First-principles data

The (101) surface of LaIrSiN (space group P4/nmm) (ending in La over Ir) was studied in DFT (r2SCAN), where its direction-averaged surface stress (tensile positive) equals -0.1 N/m.

The (130) surface of Sc3AlO (space group Cmcm) (ending in Al over 3 Sc) was studied in DFT (r2SCAN), where its direction-averaged surface stress (tensile positive) equals 1.1 N/m.

Within r²SCAN+rVV10 with HSE06 band edges, a Te vacancy defect (v_Te) in BaYCuTe2Se (space group Cmcm, No. 63) (remark: further charges may be stable) is found to have a (+1/+2) CTL above the VBM of 0.76 eV, a (+1/+2) CTL below the CBM of 0.51 eV, a (0/+1) CTL above the VBM of 0.83 eV and a donor ionization energy (0/+1) of 0.44 eV.

Within DFT (r2SCAN), the (011) surface of KLi2BO3 (space group Pnma) (ending in K over Li and O) is found to have a surface energy γ of 0.5 J/m2.

Within DFT (r2SCAN), the (010) epsilon-Cu3Sn surface (space group Pmmn, No. 59) (outermost layer half a layer of Cu, subsurface CuSn) is found to have a workfunction of 4.5 eV.

The Mo self-interstitial (Mo_i) in 2H-molybdenum diselenide (in the growth regime where the defect forms most readily) was studied in r²SCAN+rVV10 with HSE06 band edges, where its formation energy in the -4 charge state with the Fermi level at the valence band maximum equals 10.66 eV.

Within DFT (r2SCAN), the (011) TaNb11 surface (space group Immm, No. 71) (outermost layer half a layer of Nb, subsurface Nb, Nb, Nb, Nb, Nb and Ta) is found to have a Nb surface-atom displacement along the outward normal, referenced to the slab center of -0.40 Å.

Within DFT (r2SCAN), the (10-11) o-MAX TiMo2AlC2 surface (outermost layer Al (out of AlC), subsurface Mo, Mo, C (out of AlC), Ti, C, AlC and Mo and, on the other side, outermost layer Mo, subsurface C, Al (out of AlC), Mo, Ti, Mo, C (out of AlC) and C) is found to have an average surface energy of 2.26 J/m2 and an isotropic part of the mean tensile surface stress of 2.5 N/m.

The Mg–H complex (Mg_B–H_i) in hexagonal boron nitride was studied in hybrid DFT (HSE06), where its E_bind (Mg_B⁰ + H_i⁺¹ ⇌ (Mg_B-H_i)⁺¹, > 0 is attractive) equals 2.33 eV, its E_bind (Mg_B⁻¹ + H_i⁺¹ ⇌ (Mg_B-H_i)⁰, > 0 is attractive) equals 3.47 eV and its E_bind (Mg_B⁻¹ + H_i⁻¹ ⇌ (Mg_B-H_i)⁻², > 0 is attractive) equals -0.32 eV.

Within r²SCAN with HSE06 band edges, an Al-for-Zn substitution (Al_Zn) in ordered ZnSe0.75S0.25 (space group P-43m, No. 215) (in the growth regime where the defect forms most readily) is found to have a formation energy for EF in the middle of the band gap of -0.15 eV.

Within r²SCAN+rVV10, Sc2Se5O13 (space group P-1) is found to have an exfoliation energy per unit area of 32.5 meV/Å^2, an exfoliation energy E_exf of 42 meV per atom, a depth of the monolayer valence band maximum below the vacuum level of 6.61 eV and a χ (monolayer) of 2.94 eV.

Within r²SCAN+rVV10 with HSE06 band edges, an O vacancy defect (v_O) in prilocaine (space group P-1, No. 2) (remark: further charges may be stable) is found to have a no. of unpaired electrons for defect charge +1 of 1, a no. of unpaired electrons for defect charge 0 of 0.00 and a no. of unpaired electrons for defect charge -1 of 1.

Within DD-RSH-CAM, a H interstitial (H_i) in Na6MgS4 (space group P63mc, No. 186) is found to have a (-1/+1) CTL above the VBM of 3.13 eV and a (-1/+1) CTL below the CBM of 1.72 eV.

Within DFT (r2SCAN), the (112) Ag2BeSiS4 surface (space group I-4, No. 82) (outermost layer half a layer of S, subsurface 2 S and Ag2BeSi and, on the other side, outermost layer half a layer of S, subsurface Ag2BeSi) is found to have an average surface energy of 0.50 J/m2, an energy of occupied surface states above the valence band maximum of 0.14 eV and an isotropic part of the mean tensile surface stress of 0.6 N/m.

Within r²SCAN+rVV10 with HSE06 band edges, the W self-interstitial (W_i) in 2H-tungsten disulfide (space group P63/mmc, No. 194) is found to have a no. of unpaired electrons for defect charge +3 of 3, a no. of unpaired electrons for defect charge +2 of 2, a no. of unpaired electrons for defect charge +1 of 1, a no. of unpaired electrons for defect charge 0 of 0.00, a no. of unpaired electrons for defect charge -1 of 1 and a no. of unpaired electrons for defect charge -2 of 0.00.

A F vacancy defect (Va_F) in NaVO2F2 (space group P21, No. 4) (2a position with (x, y, z) = (0.36, 0.5, 0.24)) was studied in r²SCAN with HSE06 band edges (remark: further charges may be stable), where its no. of unpaired electrons for defect charge +1 equals 0.00 and its no. of unpaired electrons for defect charge 0 equals 1.

Within r²SCAN with HSE06 band edges, a H interstitial (H_i) in calcium gallate (space group P21/c, No. 14) (in the growth regime where the defect forms most readily) is found to have a formation energy in the +1 charge state with the Fermi level at the valence band maximum of -2.24 eV and a formation energy in the -1 charge state with the Fermi level at the valence band maximum of 5.73 eV.

A N-for-O substitution (N_O) in Te3SeO8 (space group P-1, No. 2) (most favourable growth environment for this defect, position 2i, (x, y, z) = (0.24, 0.97, 0.43)) was studied in r²SCAN+rVV10 with HSE06 band edges, where its formation energy for EF in the middle of the band gap equals 2.84 eV.

Within r²SCAN+rVV10 with HSE06 band edges, interstitial Zr in ZrSnS3 (space group Pnma) (remark: further charges may be stable) is found to have a no. of unpaired electrons for defect charge +4 of 0.00, a no. of unpaired electrons for defect charge +3 of 1 and a no. of unpaired electrons for defect charge +1 of 1.

A random alloy of Ag3As0.25P0.75O4 (space group P-43n) was studied in DFT (r2SCAN) (remark: The cell didn't keep the structure that is given, since the atoms of one kind of site moved 0.28 Å together, so its values are those of a distorted form), where its mixing energy per atom (ΔE_mix) equals -1.4 meV per atom, its interaction parameter of mixing Ω_mix equals -0.058 eV per shared site, its density equals 6.43 g/cm³ and its volume in excess of the Vegard's law prediction equals 0.2 %.

Within r²SCAN with HSE06 band edges, a Mg-for-Sc substitution (Mg_Sc) in delafossite AgScO2 (chemical potentials set by the host's decomposition products) is found to have a formation energy in the 0 charge state with the Fermi level at the valence band maximum of 1.42 eV and a formation energy in the -1 charge state with the Fermi level at the valence band maximum of 1.49 eV.

Within hybrid DFT (HSE06), a H interstitial (H_i) in Y(SeO3)F (space group P21/m, No. 11) is found to have a (0/+1) CTL above the VBM of 2.84 eV, a donor ionization energy (0/+1) of 2.66 eV, an acceptor ionization energy (-1/0) of 3.19 eV and a (-1/0) CTL below the CBM of 2.31 eV.

Within r²SCAN with HSE06 band edges, an O-for-F substitution (O_F) in lithium hexafluorohafnate (space group P-31m, No. 162) is found to have a PL band width W(300 K) for electron capture by the 0 state of 0.89 eV.

Within hybrid DFT (HSE06), the (100) Sr2CrTaO6 surface (space group Fm-3m, No. 225) (outermost layer CrTaO4, subsurface Sr2O2, from the bulk band edges) is found to have a CBM depth below vacuum of 2.1 eV.